Computed values

| formula | space group | functional | result |
|---|---|---|---|
| Au₃Cu₃Sn₂ | #38 | r2SCAN+D3(BJ) | electronic density of states near the Fermi level (within about 0.2 eV) 0.252 states/eV per atom |
| SnZrGe₂Si₂N₈ | #6 | r2SCANh | calculated bandgap energy 3.0 eV |